First-principles data

Task: estimate the DFT-HSE06 result for SnHgAu2S3Te [Cm, No. 8] (remark: doubtful).
Answer: computed energy band gap 0.37 eV

Task: estimate the PET-OMat-S (machine-learned potential) result for Ti2Sn [P63/mmc] (remark: without LO-TO splitting).
Answer: highest phonon wavenumber at q = 0 (without LO–TO splitting) 273 cm⁻¹

Q: What does HISS give for the vanadium tantalum hafnium carbide VTa4HfC6 [P-3m1, No. 164]?
A: The computed energy band gap is 0.00 eV.

Q: What does DFT-r2SCAN give for the tin silicide SnSi9 [R3m, No. 160] (remark: doubtful: the gap is so narrow that the bands may be crossed or inverted)?
A: The computed smallest direct gap is 0.739 eV.

Task: estimate the HISS+SOC result for antiperovskite La3CSn.
Answer: DOS near EF (about ±0.2 eV) 0.392 states/eV per atom

Task: estimate the vdW-DF2 result for W2STeSe2 [Cm].
Answer: hole effective mass (harmonic mean over directions) 0.993 m_e and ΔE_mix vs. P3m1 W2STe3 and P3m1 W2SSe3 6.383 meV atom⁻¹

Q: What does DFT (LDA) give for intermetallic BaMg3La2 [P4/mmm, No. 123]?
A: The cell volume per atom is 31.3 Å^3/atom.

Q: What does BLYP give for intermetallic BaLa2Fe [R3m, No. 160] (remark: doubtful: it includes the strain energy of another functional's geometry)?
A: The ΔHf is 0.10 eV atom⁻¹.

Task: estimate the DFT-PBEsol result for TiWAl [I4mm] (remark: doubtful).
Answer: phonon-limited basal-plane resistivity at room temperature 67.00 uOhm cm, e-ph resistivity at room temperature (I ∥ c) 203.3 uOhm cm, EPC constant λ 0.924 and electron mean free path λ (300 K) 1.447 nm

Q: What does DFT-r2SCAN give for the hafnium zirconium boride HfZrB4 [P6/mmm, No. 191]?
A: The mass density is 8.600 g/cm³, the mean nearest-neighbor separation is 2.056 Å, the a is 3.150 Å, the lattice parameter c is 7.032 Å and the average distance from the Zr site to its 12 nearest neighbors is 2.551 Å.

Q: What does DFT-r2SCAN give for the cesium sodium rhodium chloride CsNa2RhCl6 [R-3, No. 148]?
A: The ε(0) is 4.8.

Q: What does DFT-HSE06 give for ZrAuCd2 [P4/mmm]?
A: The minimum optical phonon frequency ω_min at the Γ point (imaginary modes negative) is 62.15 cm⁻¹.

Q: What does Stillinger-Weber (force field) give for ZnCd2HgS4 [P-42m]?
A: The polycrystalline shear wave velocity is 2.458 km/s and the Debye temperature (elastic) is 284.4 K.

Task: estimate the DFT-HSE06 result for lanthanum silver oxysulfide [Cmme, No. 67].
Answer: computed smallest direct gap 2.814 eV

Task: estimate the PET-OMat-S+D3(BJ) (machine-learned potential) result for Ca3Se2Te [P-3m1, No. 164].
Answer: K0 48 GPa

Q: What does DFT-PBEsol give for In2B2N3As [Pmm2]?
A: The cell volume per atom is 13.2 Å^3/atom.